Computed values

Within PET-OMAD-S (machine-learned potential), In5GaSb6 (P3m1) is found to have an E_f of -0.07 eV per atom.
Mg2AlSi2 (Immm) (-1.6% [010] uniaxial strain) was studied in HSE, where its electronic density of states near the Fermi level (within about 0.2 eV) equals 0.285 states/eV per atom, its energy difference ΔE with respect to the unstrained lattice equals 2.261 meV atom⁻¹ and its axial stress under uniaxial loading (tensile positive) equals -2.681 GPa.